Calculated properties

compound & symmetry & system & theory & computed energy band gap [eV] & experiment \\
\hline
In₂SeS & Cm & uniaxial [010] strain of +2% & DD-r2SCANH & 1.9 & - \\
Ga₅AlP₄As₂ & P3m1 & - & HSE06 & 1.1 & - \\
LiCl₂ & P1̄ & - & r2SCAN50 & 7.4 & - \\
LiCdInSe₃ & P1 & - & r2SCAN+D3(BJ)-ATM & 1.6 & - \\
In₄GaAl₃As₈ & I4̄m2 & - & HISS+SOC & 1.4 & - \\
AlGa₃SnSb₂Te & Cm & - & PBEsol & 0.3 & - \\
SrHg₃Ga & I4mm & uniaxial [100] strain of +1.5% & r²SCAN & 0.0 & - \\
chalcostibite copper antimony disulfide & Pnma & uniaxial [001] strain of -0.5% & r²SCAN & 0.9 & unstrained CuSbS2 (Pnma): band gap 1.5 eV \\
silica (SiO₂) & I4̄2d & uniaxial [110] strain of +3% & HSE06 & 7.4 & unstrained SiO2 (amorphous): band gap 8.9 eV (approximate) \\
Ti₃TaC₂As₂ & P3m1 & - & PBEsol+SOC & 0.0 & - \\
RbBaF3 & R3c & - & LAK & 5.9 & - \\
LaPdPb₂Si & I4mm & constrained to the LaPdGe₂Si lattice & r2SCAN+rVV10+SOC & 0.0 & - \\
Ba2Ni3 & P-3m1 & - & r²SCAN & 0.0 & - \\
LaAg₂GeSi & I4mm & - & rev-vdW-DF2 & 0.0 & - \\
In₂SnPb & F222 & - & HSE06 & 0.0 & - \\
CdCl2-type magnesium chloride & - & - & r2SCAN+D3(BJ) & 6.5 & band gap 9.2 eV \\
MgCdZn₃O₅ & Imm2 & - & HISS & 3.1 & - \\
TaNbBi₂ & Pmm2 & -1% (010) biaxial strain & HSE06 & 0.0 & - \\
Au2SbAsS4 & P1 & - & OFR2 & 0.9 & - \\
Cu₂CoCrO₄ & C2/m & -2.4% (001) biaxial strain & HISS & 3.5 & - \\
beryllium oxide (BeO) & P6₃/m & P = 6 GPa & HSE06 & 8.5 & BeO (wurtzite, P63mc) at ambient pressure: band gap 10.63 eV (77 K, direct) \\
wurtzite cadmium sulphide & - & uniaxial [0001] strain of +1% & r²SCAN & 1.6 & unstrained CdS (P63mc): band gap 2.42 eV (bulk) \\
Hf₂GeN & P6₃/mmc & - & HSE03+SOC & 0.0 & - \\
Ta₃W₂Nb & Cmm2 & - & HISS & 0.0 & - \\